Crystal & Symmetry & Case & Method & Remark & Formation enthalpy [eV] \\
\hline
Mo₂S₃Te & P3m1, #156 & neutral missing tellurium atom (v_Te), 24 atoms per supercell, pure elements as reference & LDA & doubtful: it includes the strain energy of another functional's geometry & 1.74 \\
M'-TaYO₄ & - & neutral missing tantalum atom (v_Ta), 24 atoms per supercell, pure elements as reference & SevenNet-0 (machine-learned potential) & - & 17.14 \\
W₂SSe₃ & P3m1, #156 & neutral antisite sulfur on the selenium sublattice (S_Se) (site 3 of 3), 24 atoms per supercell, pure elements as reference & PET-OMAD-S+D3(BJ) (machine-learned potential) & - & -0.66 \\
BiSb₃Te₆ & Cm, #8 & neutral missing antimony atom (v_Sb) (site 3 of 3), 30 atoms per supercell, pure elements as reference & PBE+D3(BJ) & - & 0.98 \\
PbAu₂P₂ & Cmcm, #63 & neutral antisite gold on the lead sublattice (Au_Pb), 30 atoms per supercell, pure elements as reference & PET-MAD-S 1.6 (machine-learned potential) & - & 0.38 \\
Ti₄ZrHf₃Si₈ & Pm, #6 & neutral missing titanium atom (v_Ti) (site 1 of 4), 32 atoms per supercell, pure elements as reference & PET-MAD-S 1.6 (machine-learned potential) & - & 3.19 \\
AlGa₂In₂As₅ & Cm, #8 & neutral antisite aluminum on the indium sublattice (Al_In) (site 2 of 2), 30 atoms per supercell, pure elements as reference & PBE & doubtful & -0.60 \\
Hg₃CdSe₄ & P4̄2m, #111 & neutral cadmium self-interstitial (Cdᵢ), -0.5% biaxial (001) strain, 32-atom supercell, elemental reference states & PBEsol & - & 0.85 \\